First-principles data

Compound & Space group & Case & Theory & Result & measured \\
\hline
Cs2AuCuTeSe & C2/m & 2 + 2 superlattice & HSE06 & density 4.805 g/cm³; mean distance to the nearest neighbour 2.867 Å; lattice constant a 16.27 Å; lattice constant b 5.631 Å; lattice constant c 11.06 Å; β of the conventional cell 90.88 ° & - \\
Ba2CoGe & R3m & - & r²SCAN & density 4.810 g/cm³; mean distance to the nearest neighbour 2.867 Å; lattice constant a 4.243 Å; lattice constant c 26.98 Å; mean distance from Ba to its 6 nearest neighbours 3.284 Å & - \\
AlSb & P63/mmc & - & r²SCAN & density 5.277 g/cm³; mean distance to the nearest neighbour 2.863 Å; lattice constant a 4.142 Å; lattice constant c 6.299 Å; mean distance from Sb to its 6 nearest neighbours 2.863 Å & AlSb (cubic, F-43m): density 4.26 g/cm³ (298 K) \\
NbRu$_2$Ti & P4/mmm, tetragonal & - & r²SCAN & density 9.400 g/cm³; mean distance to the nearest neighbour 2.700 Å; lattice constant a 4.409 Å; lattice constant c 3.116 Å; mean distance from Ti to its 8 nearest neighbours 2.700 Å & - \\